- gas-phase reaction HfCl3(OiPr) → HfHCl3 + Me2CO: transition-state theory on PBE0-D3(BJ)//ωB97M-V (remark: not checked against measurements; the saddle lies below the separated products) log10 of the high-pressure rate constant in s⁻¹ (400 °C) -2.0